Computed values

According to DFT (PBEsol), GaAlO2 in Cc has a mean electronic relative permittivity of 4.183 and a long-wavelength refractive index (mean over directions) of 2.045.

At the MS-B86bl level, InCu2 in C2/c (+2.4% equibiaxial strain in (010), other strain components zero) shows a density of states within about 0.2 eV of the Fermi level of 0.286 states/eV per atom.

At the DFT (PBEsol) level, Cr2La2O3Se2 in I4/mmm (cell parameters taken from La2Cr2O3S2) shows a net magnetic moment of 0.40 μB per atom.

At the DFT (PBEsol) level, ThSrF6 in Fm-3m shows a Poisson's ratio (Hill average) of 0.340.

At the mBEEF level, LaYCu2Al6 in Amm2 (remark: doubtful: it includes the strain energy of another functional's geometry) shows a formation energy of -0.52 eV per atom.

According to r²SCAN+D3(BJ), SnLa4Se3 in I4/mmm has a volume of 30.0 Å³ per atom.

According to r²SCAN+D3(BJ), W2Mo2Se7S in Cm (uniaxial strain ∥ [001]: -1.5%) has a volume of 20.0 Å³ per atom.

According to DFT (r2SCAN), Sc2Pd2AgAu in Amm2 has a density of states within about 0.2 eV of the Fermi level of 0.564 states/eV per atom.